At the DFT (r2SCAN) level, trigonal NaInHfF6 (P-31c, trigonal) shows a formation energy of -3.3 eV/atom.

According to DFT (r2SCAN), tetragonal TiCoGa5 (P4/mmm, tetragonal) has a states at the Fermi level of 0.35 per eV per atom.

According to r2SCAN+U+rVV10, rhombohedral CsMoCl6 (R3m, rhombohedral) has a volume of 32 Å³/atom.

According to DFT (r2SCAN), Ba3LaSb2O9 (P-3m1) has a mean Bader charge (Ba) of 1.60 e, a mean Bader charge (La) of 2.10 e, a mean Bader charge (Sb) of 2.70 e and a mean Bader charge (O) of -1.37 e.